Within DFT-HSE06, FeP2O7 (C2/m) is found to have a calculated least direct gap of 2.05 eV.
Within DFT-HSE06, CdNiF6 (R-3) is found to have a calculated least direct gap of 3.97 eV and a calculated band gap with spin-orbit coupling of 3.97 eV.
K3Bi3SnO8 (R-3m) was studied in DFT-HSE06, where its calculated least direct gap equals 2.79 eV, its calculated band gap with spin-orbit coupling equals 2.00 eV and its calculated least direct gap with spin-orbit coupling equals 2.47 eV.
K4MnCl6 (Im-3m) was studied in r2SCAN+U+rVV10, where its calculated least direct gap equals 4.29 eV.
Within DFT-HSE06, W2O2(PO4)(P2O7) (P-1) is found to have a calculated least direct gap of 0.95 eV.
Within DFT-r2SCAN, Cr2GeVS6 (R3) is found to have a calculated least direct gap of 0.38 eV.
Within DFT-HSE06, SrGaSbO (P6_3mc) is found to have a calculated least direct gap of 2.03 eV, a calculated band gap with spin-orbit coupling of 1.45 eV and a calculated least direct gap with spin-orbit coupling of 1.80 eV.
Fe2Si3 (Pbcn) was studied in DFT-HSE06, where its calculated least direct gap equals 1.29 eV and its calculated band gap with spin-orbit coupling equals 1.29 eV.
Within DFT-HSE06, Sr2LaNbO6 (C2/m) is found to have a calculated least direct gap of 4.90 eV and a calculated band gap with spin-orbit coupling of 4.65 eV.
RbAgTcCl6 (P-31c) was studied in DFT-HSE06, where its calculated least direct gap equals 2.63 eV.
Cs2KVF6 (R-3m) was studied in DFT-HSE06, where its calculated least direct gap equals 3.72 eV.
Rb3Sc2NpS6 (C2/m) was studied in DFT-HSE06, where its calculated least direct gap equals 1.79 eV.